Calculations on Ba$_{3}$Sr$_{3}$O$_{2}$Se$_{4}$ (space group C2, #5) with MACE-MPA-0+D3(BJ) (machine-learned potential) yield an energy of formation of -2.20 eV per atom.

With PET-OMat-S (machine-learned potential), we obtain for zinc-blende cadmium selenide (space group F$\bar{4}$3m, #216) (-2% biaxial strain in the (110) plane) an energy relative to the unstrained cell of 5.424 meV/atom and a mean in-plane stress, positive in tension of -1.465 GPa.

Calculations on Na2NiZnO4 (space group P2/m) (+2.4% uniaxial strain along [100], other dimensions held) with HISS yield an energy relative to the unstrained cell of 4.505 meV/atom and a uniaxial stress, positive in tension of 5.946 GPa.

With r²SCAN, we obtain for TiZrSn$_{2}$Bi$_{2}$ (space group P4mm, #99) a density of states within about 0.2 eV of the Fermi level of 0.496 states/eV per atom.

Calculations on MgLaAgSi$_{2}$ (space group I$\bar{4}$m2, #119) with MACE-MPA-0 (machine-learned potential) yield an elastic constant C44 of 52.94 GPa, a Poisson's ratio (Hill average) of 0.236, a longitudinal speed of sound in a polycrystal of 5.204 km/s, a transverse speed of sound in a polycrystal of 3.060 km/s and an elastic Debye temperature of 369.1 K.

Calculations on CsCo$_{2}$P$_{2}$ (space group I4/mmm, #139) with GGA-PBEsol yield a volume of 18.9 Å³ per atom.

With HSE, we obtain for InAl$_{3}$BP$_{5}$ (space group R3m, #160) a calculated smallest direct gap of 1.000 eV and a hole mass (harmonic mean over directions) of 0.351 m_e.

With PET-OMAD-S (machine-learned potential), we obtain for triclinic In2CdTeSSe2 (space group #1) a transverse speed of sound in a polycrystal of 1.667 km/s and an elastic Debye temperature of 179.6 K.

Calculations on NbCu$_{2}$Al (space group P6$_{3}$/mmc, #194) with PBEsol+DMFT yield a calculated band gap of 0.00 eV.

With HSE12s, we obtain for InAl2N2P (space group Cm) a volume of 15.0 Å³ per atom.

Calculations on SrPt$_{2}$Zn$_{3}$ (space group P6/mmm, #191) with HSE yield a density of states within about 0.2 eV of the Fermi level of 0.322 states/eV per atom.

Calculations on LuScTa$_{2}$O$_{8}$ (space group P2, #3) with GGA-PBEsol (remark: doubtful) yield a hole mass (harmonic mean over directions) of 2.065 m_e.